Simulation summary

With HSE06 on r2SCAN+rVV10 geometries, we obtain for a free-standing (100) film of 6 cation layers cut from antipolar orthorhombic (Pbca) Hf0.5Zr0.5O2 (indexed on a 10.0 × 5.2 × 5.1 Å cell, Hf and Zr in alternate planes, with 3 H2O taken up on each face per 27 Å² cell) (remark: not checked against measurements) a formation energy relative to monoclinic P21/c bulk and gas-phase H2O at 0 K of -31.4 meV per cation.